[WC] cubic CeAgCd2 (Fm-3m): average DOS within approximately ±0.4 eV of the Fermi level = 2.169 states/eV per atom, spin polarisation in the vicinity of the Fermi level = 56.57 %, largest atomic spin magnetic moment = 0.709 μ_B
[DFT-r2SCAN] trigonal AuSnBi (P3m1), Al_Sn defect, 1 in 9: average DOS within approximately ±0.4 eV of the Fermi level = 0.481 states/eV per atom
[DFT-r2SCAN] RuRh2NiAl4 (P4mm), neutral Rh vacancy (8-fold site), 32-atom cell: average DOS within approximately ±0.4 eV of the Fermi level = 0.333 states/eV per atom
[DFT-HSE06] tetragonal CaMgY2 (P4mm): average DOS within approximately ±0.4 eV of the Fermi level = 1.144 states/eV per atom
[DFT-r2SCAN] cubic MgPt7 (Fm-3m), Cu_Pt defect (next to 12 Pt), 1 in 28: average DOS within approximately ±0.4 eV of the Fermi level = 0.952 states/eV per atom
[DFT-PBEsol] orthorhombic Sn4SiGe3 (Pmm2): average DOS within approximately ±0.4 eV of the Fermi level = 0.150 states/eV per atom
[PBEsol+SOC] tetragonal Mo3B2 (P4/mbm): average DOS within approximately ±0.4 eV of the Fermi level = 0.544 states/eV per atom
[optPBE-vdW] tetragonal Pd5SnGe (P4/mmm), Cd_Sn defect, 1 in 4: average DOS within approximately ±0.4 eV of the Fermi level = 0.261 states/eV per atom
[DFT-r2SCAN] tetragonal AgBiSTe (P4/nmm), Pb_Bi defect, 1 in 8: average DOS within approximately ±0.4 eV of the Fermi level = 0.382 states/eV per atom
[DFT-PBEsol] orthorhombic V5InBC (Imm2): average DOS within approximately ±0.4 eV of the Fermi level = 0.644 states/eV per atom, arithmetic mean of the Voigt and Reuss shear moduli = 83.47 GPa, VRH Young's modulus = 219.7 GPa, max. Γ phonon freq. (computed cell) = 669.4 cm⁻¹, mixing energy relative to V5InC2 and V5InB2 in the Immm structure = -4.495 meV atom⁻¹, ν (Hill average) = 0.316
[r²SCAN+rVV10] trigonal LuCuIn (P31m), Sc_Lu defect, 1 in 9: average DOS within approximately ±0.4 eV of the Fermi level = 0.369 states/eV per atom
[r²SCAN+SOC] orthorhombic Zr3AlC (Cmcm): average DOS within approximately ±0.4 eV of the Fermi level = 0.641 states/eV per atom
[DFT (LDA)] Ca6TaO8 (I4/mmm): average DOS within approximately ±0.4 eV of the Fermi level = 0.288 states/eV per atom
[DFT-HSE06] monoclinic Au4Cu3Zn (C2/m), Cd_Cu defect (next to 8 Au and 4 Zn), 1 in 12: average DOS within approximately ±0.4 eV of the Fermi level = 0.252 states/eV per atom
[DFT-PBEsol] tetragonal Sr2PtNSb (P4/mmm): average DOS within approximately ±0.4 eV of the Fermi level = 0.318 states/eV per atom
[HSE12s] tetragonal Zr2Pd2Ag2InAl (P-4m2), Cd_In defect, 1 in 4: average DOS within approximately ±0.4 eV of the Fermi level = 0.380 states/eV per atom